At the LDA level, alpha-NaFeO2-type SrHfN2 (biaxially strained by +2% in the (0001) plane, cell otherwise fixed) shows an energy relative to the unstrained cell of 14.54 meV/atom and a mean in-plane stress, positive in tension of 8.147 GPa.

At the r2SCAN+D3(BJ) level, Pd3TeSe5 (P3m1) (remark: without LO-TO splitting) shows a top optical phonon of 225 cm-1.

According to GGA-PBEsol, HgZn4Se3Te2 (Imm2) (remark: without LO-TO splitting) has a top optical phonon of 215 cm-1.

At the HSE level, Li2Na2ZrS3Se (P1) shows a calculated smallest direct gap of 3.383 eV.

According to r²SCAN, Be2SSe (I-42d) has a hole mass (harmonic mean over directions) of 0.570 m_e.

According to SevenNet-0 (machine-learned potential), VRh (Cmmm) ((100)-plane biaxial strain: +4.5%) has a lowest optical phonon at the zone centre (negative if imaginary) of 86.20 cm⁻¹.

According to HSEsol, BaLa3Al8 (P3m1) has a density of states within about 0.4 eV of the Fermi level of 0.511 states/eV per atom.

At the r²SCAN level, BaNiZnBr6 (P312) (remark: doubtful) shows a hole mass (harmonic mean over directions) of 2.591 m_e.

According to AM05, La2OCl (R-3m) has a density of states within about 0.2 eV of the Fermi level of 0.615 states/eV per atom and a mean Fermi velocity of 4.655 10⁵ m/s.

At the r²SCAN level, PbZn3Se3Te (P3m1) shows a volume of 27 Å³/atom.

According to LDA, Ti2CoGa (F-43m) has a density of states within about 0.2 eV of the Fermi level of 1.068 states/eV per atom, a mean Fermi velocity of 1.480 10⁵ m/s, a spin polarisation near the Fermi level of 74.13 % and a largest spin moment on one atom of 1.067 μB.

According to HSE, RbH2I (Pmmn) has a calculated smallest direct gap of 5.273 eV.

At the r²SCAN level, ilmenite CdSnO3 (uniaxial [11-20] strain of -0.75%) shows a mean transverse strain of 0.284 %.

According to HSE, BaNi2Si2N (I4/mmm) has a bulk modulus of 123 GPa.

At the LDA level, PtIrNi2Al4 (Pmm2) shows an energy of formation of -0.8 eV/atom.

At the HSE06+D3(BJ) level, H2InCl5 (P1) (on the lattice of H2GaCl5) shows a calculated smallest direct gap of 4.941 eV.

At the r²SCAN level, PdAu3 (Fmmm) shows a density of states within about 0.4 eV of the Fermi level of 0.299 states/eV per atom.

According to PET-OMat-S (machine-learned potential), Ta4MnCo (I422) (remark: without LO-TO splitting) has a top optical phonon of 285 cm-1.

At the LDA level, B2 CoGa (Pm-3m) (biaxially strained by +3% in the (111) plane, cell otherwise fixed) shows a calculated band gap of 0.0 eV.

According to HSE, Sr4N2Se (Cmcm) (cell parameters taken from Ca4N2Se) has a calculated band gap of 1.4 eV.

At the HSE level, FeRh2In (P4/mmm) (-1.5% uniaxial strain along [100]) shows a density of states within about 0.2 eV of the Fermi level of 0.169 states/eV per atom, a spin polarisation near the Fermi level of 51.77 %, a largest spin moment on one atom of 3.743 μB, an energy relative to the unstrained cell of 2.293 meV/atom and a uniaxial stress, positive in tension of -3.265 GPa.

At the HISS level, FeP2 (I4/mcm) shows a density of states within about 0.2 eV of the Fermi level of 0.321 states/eV per atom.

According to r2SCAN+rVV10, inverse Heusler Mn2RuSn (F-43m) has a net moment of 2.0 μB/atom.

At the optB88-vdW level, Ba2TiOS3 (Immm) shows a calculated band gap of 0.7 eV.

According to GGA-PBEsol, HfZrO4 (I-4m2) (at 7.5 GPa) has a lowest optical phonon at the zone centre (negative if imaginary) of 111.5 cm⁻¹, a mean lattice thermal conductivity at 300 K of 8.426 W/(m K), a lattice thermal conductivity across the c axis at 300 K of 10.77 W/(m K), a lattice thermal conductivity along the c axis at 300 K of 3.733 W/(m K) and a mean lattice thermal conductivity at 300 K with a single isotope of each element of 8.459 W/(m K).

According to SOGGA, Sr2CaO3 (P-3m1) has a volume of 16 Å³/atom.

At the r2SCAN+D3(BJ) level, TaMo3Se7Te (P3m1) (under 3 GPa pressure) (remark: without LO-TO splitting) shows a top optical phonon of 350 cm-1.

At the rVV10 level, TiSnPtS6 (P3m1) shows an energy of formation of -0.8 eV/atom.

At the MS2 level, TiCu2Ag (P4mm) shows a density of states within about 0.2 eV of the Fermi level of 0.783 states/eV per atom and a mean Fermi velocity of 3.721 10⁵ m/s.

At the GGA-PBEsol level, AgMg5 (P-62m) shows a volume of 20 Å³/atom.

At the SevenNet-0 (machine-learned potential) level, MgLaNi2As2 (P-3m1) shows an elastic constant C44 of 37.34 GPa, a Poisson's ratio (Hill average) of 0.355, a longitudinal speed of sound in a polycrystal of 4.667 km/s, a transverse speed of sound in a polycrystal of 2.210 km/s and an elastic Debye temperature of 282.8 K.

According to LDA, Y2VAu3 (R-3m) has a density of states within about 0.2 eV of the Fermi level of 1.194 states/eV per atom, a spin polarisation near the Fermi level of 18.19 % and a largest spin moment on one atom of 2.569 μB.